Computed values

rhombohedral ScZrN [No. 160]; linear response in PBEsol; λ$_e$-ph 0.28
cubic Pb$_2$La$_2$O$_7$ [No. 227]; r2SCAN; magnetic moment 0.0 Bohr magnetons per atom
trigonal Ga$_3$AlSe$_4$ [No. 156]; vdW-DF-cx; magnetic moment 0.0 Bohr magnetons per atom
tetragonal K$_2$HgO$_2$ [No. 139], carriers: holes; a model fitted to full electron-phonon transport (PBEsol, on bands fitted to HSE06's, with spin-orbit coupling); peak directionally averaged thermoelectric power factor for holes, predicted by a model fit to full matrix elements 2.0 μW/(cm K²)
monoclinic Na$_2$GeSe$_3$ [No. 14]; r²SCAN+rVV10; theoretical density 3.80 g/cm3; energy relative to the most stable decomposition products -7 meV atom⁻¹; cohesive energy E$_c$ 3.29 eV atom⁻¹ [expt.: Na2GeSe3 (monoclinic, second modification): density 3.72 g/cm³ (X-ray density)]
rhombohedral RbAuCd$_4$As$_2$ [No. 166]; r2SCAN; theoretical density 6.73 g/cm3; energy relative to the most stable decomposition products -3 meV atom⁻¹; cohesive energy E$_c$ 2.12 eV atom⁻¹; electronic DOS g(E$_F$) 0.10 per eV per atom
monoclinic SiHBr [No. 11]; r²SCAN+D4; atomic volume 24 Å³ per atom
tetragonal NaZnVO$_4$ [No. 82]; r2SCAN; theoretical density 3.17 g/cm3; energy relative to the most stable decomposition products 19 meV atom⁻¹; cohesive energy E$_c$ 4.89 eV atom⁻¹
TaO2F [Cc]; r2SCAN; atomic volume 15 Å³ per atom
trigonal BiPo [No. 164]; r2SCAN; atomic volume 38 Å³ per atom
monoclinic Cs$_2$Au$_2$P$_2$S$_6$ [No. 12]; r²SCAN+rVV10, averaged at 300 K; avg. m$_h$* 1.62 m_0
cubic PtTlBi [No. 216]; PBEsol; theoretical density 13.64 g/cm3; electronic DOS g(E$_F$) 0.44 per eV per atom